r²SCAN, of the electrons alone, at long wavelengths predicts that NiSi<sub>5</sub>P<sub>4</sub> (space group I-4, #82) has a linear birefringence of 0.038 and a refr. index of 4.014.